Computed values

Mn3Ge (Pm-3m, no. 221), (311) surface plane, film 6.5 angstroms in thickness by optPBE-vdW (remark: doubtful) => net spin moment 0.7 μB/atom
RhNi3 (P6_3/mmc, no. 194), (0001) surface plane, film 4.1 angstroms in thickness by PBEsol+SOC => net spin moment 0.8 μB/atom